DFT results

Compound & Space group & Method & Result \\
\hline
tetragonal CaMnRhAs2 & I-4m2 & r²SCAN + spin-orbit coupling & orbital moments (spins along [−0.63 0 1], Mn) 0.016 μB; orbital moments (spins along [−0.63 0 1], As) 0.003 μB; orbital moments (spins along [1 0 0.08], Mn) 0.020 μB \\
orthorhombic Ti6WFe5 & Immm & r²SCAN + spin-orbit coupling & orbital moments (spins along a, W) -0.002 μB; orbital moments (spins along c, W) -0.005 μB \\
tetragonal ZrNiRu2B & P4/mmm & r²SCAN + spin-orbit coupling & orbital moments (spins along c, Zr) -0.005 μB; orbital moments (spins along c, Ni) 0.012 μB; orbital moments (spins along c, Ru) 0.011 μB; orbital moments (spins along a, Ni) 0.006 μB; orbital moments (spins along a, Ru) 0.018 μB \\
orthorhombic ZrFe6Ga6 & Immm & r²SCAN + spin-orbit coupling & orbital moments (spins along a, Zr) -0.015 μB; orbital moments (spins along c, Zr) -0.019 μB \\
YFeF6 & Fm-3m & r²SCAN + spin-orbit coupling & orbital moments (spins along [1 1 −1], Fe) 0.010 μB; orbital moments (spins along [1 −1 0], Fe) 0.010 μB \\
Mn6NiPt & P4/mmm & r²SCAN + spin-orbit coupling & orbital moments (spins along a, Pt) 0.026 μB \\
triclinic NiRh3Ir & P-1 & r²SCAN + spin-orbit coupling & orbital moments (spins along [0.37 1 −0.14], Ni) 0.050 μB; orbital moments (spins along [0.37 1 −0.14], Ir) -0.009 μB; orbital moments (spins along [0.53 0.80 1], Ni) 0.056 μB; orbital moments (spins along [0.53 0.80 1], Ir) -0.011 μB \\
triclinic C24H18Cl4Mn2N12 & P-1 & r²SCAN + spin-orbit coupling & orbital moments (spins along [−0.35 1 −0.95], Mn) 0.003 μB; orbital moments (spins along [1 0.68 0.07], Mn) 0.002 μB \\
tetragonal Fe2RuPt9 & P4/mmm & r²SCAN + spin-orbit coupling & orbital moments (spins along c, Fe) 0.057 μB; orbital moments (spins along c, Ru) 0.087 μB; orbital moments (spins along a, Fe) 0.074 μB; orbital moments (spins along a, Ru) 0.067 μB \\
Cr2MnRu & P4mm & r²SCAN + spin-orbit coupling & orbital moments (spins along c, Mn) 0.015 μB; orbital moments (spins along c, Ru) 0.077 μB; orbital moments (spins along a, Mn) 0.014 μB; orbital moments (spins along a, Ru) 0.049 μB \\
rhombohedral HfZr2Fe9 & R-3m & r²SCAN + spin-orbit coupling & orbital moments (spins along c, Hf) -0.039 μB; orbital moments (spins along c, Zr) -0.017 μB; orbital moments (spins along a, Hf) -0.043 μB; orbital moments (spins along a, Zr) -0.023 μB \\
triclinic BaSr2CrF8 & P-1 & r²SCAN + spin-orbit coupling & orbital moments (spins along [1 0.75 0.38], Cr) -0.033 μB; orbital moments (spins along [1 −0.44 −0.24], Cr) -0.011 μB \\
orthorhombic La2Co2Ga & Immm & r²SCAN + spin-orbit coupling & orbital moments (spins along [1 −0.15 0], Co) 0.065 μB \\
cubic Na4FeCl6F & F-43m & r²SCAN + spin-orbit coupling & orbital moments (spins along c, Fe) 0.028 μB; orbital moments (spins along c, Cl) 0.003 μB; orbital moments (spins along a, Fe) 0.028 μB; orbital moments (spins along a, Cl) 0.003 μB \\
tetragonal FeRuAl2 & P4/mmm & r²SCAN + spin-orbit coupling & orbital moments (spins along b, Fe) 0.077 μB; orbital moments (spins along b, Al) -0.003 μB \\
monoclinic RaCr(AsO4)2 & C2/m & r²SCAN + spin-orbit coupling & orbital moments (spins along [1 −0.04 0.84], Cr) -0.044 μB; orbital moments (spins along [−0.79 −0.27 1], Cr) -0.031 μB \\
tetragonal Ba2GdNbO6 & I4/m & r²SCAN + spin-orbit coupling & orbital moments (spins along c, Gd) 0.017 μB; orbital moments (spins along [110], Gd) 0.017 μB \\
tetragonal NiRhCu4 & P4/mmm & r²SCAN + spin-orbit coupling & orbital moments (spins along c, Ni) 0.017 μB; orbital moments (spins along a, Ni) 0.014 μB; orbital moments (spins along a, Rh) 0.065 μB \\
orthorhombic Sc5TiCo6 & Cmmm & r²SCAN + spin-orbit coupling & orbital moments (spins along a, Ti) -0.017 μB; orbital moments (spins along b, Ti) -0.018 μB \\
tetragonal HfFeCo2B & P4/mmm & r²SCAN + spin-orbit coupling & orbital moments (spins along c, Hf) -0.011 μB; orbital moments (spins along a, Hf) -0.014 μB; orbital moments (spins along a, Fe) 0.014 μB \\
Fe5Al4 & I4/mmm & r²SCAN + spin-orbit coupling & orbital moments (spins along c, Al) -0.002 μB; orbital moments (spins along a, Al) -0.001 μB \\
monoclinic MnNi5 & Cm & r²SCAN + spin-orbit coupling & orbital moments (spins along [−0.32 0 1], Mn) 0.015 μB; orbital moments (spins along b, Mn) 0.019 μB \\
monoclinic MnGeOTe & P21/m & r²SCAN + spin-orbit coupling & orbital moments (spins along b, Mn) 0.031 μB; orbital moments (spins along [−0.61 0 1], Mn) 0.029 μB \\
orthorhombic Fr2MnTe2 & Ibam & r²SCAN + spin-orbit coupling & orbital moments (spins along a, Mn) 0.030 μB; orbital moments (spins along b, Mn) 0.029 μB \\
orthorhombic MgInCrS4 & Imma & r²SCAN + spin-orbit coupling & orbital moments (spins along a, Cr) -0.018 μB; orbital moments (spins along c, Cr) -0.018 μB \\
cubic FeCoGaSi & F-43m & r²SCAN + spin-orbit coupling & orbital moments (spins along c, Fe) 0.013 μB; orbital moments (spins along a, Fe) 0.022 μB; orbital moments (spins along a, Co) 0.019 μB \\
ScMn2Al4 & I4/mmm & r²SCAN + spin-orbit coupling & orbital moments (spins along [1 −1 0], Mn) 0.017 μB; orbital moments (spins along [110], Mn) 0.015 μB \\
hexagonal CrMnP & P-62m & r²SCAN + spin-orbit coupling & orbital moments (spins along c, Cr) -0.005 μB; orbital moments (spins along c, Mn) 0.014 μB; orbital moments (spins along a, Cr) -0.003 μB; orbital moments (spins along a, Mn) 0.013 μB \\
rhombohedral ZrMn2 & R-3m & r²SCAN + spin-orbit coupling & orbital moments (spins along c, Zr) -0.014 μB; orbital moments (spins along a, Zr) -0.021 μB \\
rhombohedral LaCo12B6 & R-3m & r²SCAN + spin-orbit coupling & orbital moments (spins along a, La) -0.010 μB \\
rhombohedral YCo2NiGa4 & R-3m & r²SCAN + spin-orbit coupling & orbital moments (spins along [0.50 1 0.06], Y) -0.004 μB; orbital moments (spins along [0.50 1 0.06], Co) 0.066 μB \\
monoclinic KCrP2S7 & C2 & r²SCAN + spin-orbit coupling & orbital moments (spins along [1 0 0.77], Cr) -0.017 μB; orbital moments (spins along b, Cr) -0.017 μB \\